Simulation summary

We ran HSE06@PBE on SnSi2C3 in Cm ((001) biaxial strain, ε = +1.5%) and found that its calculated band gap is 1.86 eV.

We ran PW91 on WCo2 in P-3m1 (on the lattice of FeCo2) and found that its calculated band gap is 0.00 eV.

When Cr2FeSe4 in Fd-3m is calculated with DFT-HSE06 (remark: doubtful: the cell's symmetry or starting geometry may have kept it from a lower structure), the calculated band gap is 0.00 eV.

When Sc2BiAlO6 in R32 is calculated with AM05, the calculated band gap is 1.67 eV.

We ran LDA (VWN) on GeSi5C5Sn in R3 ((0001) biaxial strain, ε = +2%) and found that its calculated band gap is 1.33 eV.

We ran DFT (LDA) on ordered SnS0.5Se0.5 in Amm2 (-3% biaxial (001) strain at constant perpendicular cell length) (remark: doubtful) and found that its calculated band gap is 0.00 eV.

When NiFe in P-6m2 is calculated with optB88-vdW, the calculated band gap is 0.00 eV.

We ran DFT-PBEsol on AlGa6As7 in R3m (under uniaxial strain of -3% in the [1-100] direction) and found that its calculated band gap is 0.47 eV.